| compound | space group | theory | result |
|---|---|---|---|
| inverse Heusler GaNiFe2 | - | r2SCAN | logarithmic volume derivative of the magnetic moment 0.72; bulk modulus under hydrostatic loading 175 GPa |
| CuNi3 | Imm2 | r2SCAN | worst-axis ρ0λ 10.3 ×10⁻¹⁶ Ω m²; transport spin polarisation 55 % |